Calculated properties

amorphous SiO2 with 4.1 OH per nm², reaction O-H* + Ru(EtCp)2 → O-Ru(EtCp)* + EtCpH (Ru(EtCp)2 = bis(ethylcyclopentadienyl)ruthenium) at a full inhibitor layer of (3-aminopropyl)triethoxysilane (bound by APTES + H* → SiC7H18NO2* + C2H6O; 1.4 per nm²), less one molecule per cell,, 1.45 nm² cell by rev-vdW-DF2//r2SCAN+rVV10 (remark: not checked against measurements; one patch of a glass that a learned potential made; the slab has a lower form) → apparent activation energy relative to the separated reactants 1.27 eV, E_a from the adsorbed state 2.35 eV, energy of the adsorbed products relative to the separated reactants 0.34 eV, ΔE, separated reactants → separated products 1.82 eV